BeP2 (P21/c), +1% biaxial strain in the (010) plane
functional: DFT (r2SCAN)
calculated lowest direct bandgap: 1.366 eV